Hf1 O6 Pb2 Sn1 (space group P4/mmm, no. 123)
functional: DFT (PBE)
hole mass (harmonic mean over directions): 1.683 m_e

Hf2 S8 Ti1 Zr1 (space group P2/m, no. 10), shear strain of +2.25% between the [010] and [001] directions
functional: PET-OMAD-S+D3(BJ) (machine-learned potential)
energy relative to the unstrained cell: 0.647 meV/atom
shear stress: 0.468 GPa

lanthanum tantalate (space group P-4m2, no. 115), pressurized to 4 GPa
functional: r2SCAN meta-GGA
computed band gap: 2.4 eV

Mg2HgO3 (space group Immm)
functional: DFT (PBEsol)
remark: doubtful: the gap is so narrow that the bands may be inverted
mean electron mass: 0.19 m_e